| Compound | System | Method | Result |
|---|---|---|---|
| [Ta(C2H2O3)(OH)3(H2O)]⁰(aq) | distorted octahedral, singlet, ligand bound by 1 alcohol O and 1 carboxyl O; ligand, in any protonation state: glycolate | ωB97M-V/SMD//B3LYP-D4 with no outer waters | IAO charge on Ta 1.99 e; intrinsic atomic orbital charge on the glycolate ligand -1.07 e; mean IAO partial charge on the OH ligands -0.37 e; IAO fragment charge of coordinated H2O 0.18 e; maximum hydrogen IAO charge 0.442 e |
| aqueous [Ta(C6H4O2)(OH)3(H2O)] | distorted octahedral, singlet, ligand bound by 2 phenolic O; ligand, in any protonation state: catecholate | ωB97M-V/SMD//B3LYP-D4 with no outer waters | IAO charge on Ta 1.99 e; intrinsic atomic orbital charge on the catecholate ligand -1.04 e; mean IAO partial charge on the OH ligands -0.37 e; IAO fragment charge of coordinated H2O 0.18 e; maximum hydrogen IAO charge 0.441 e |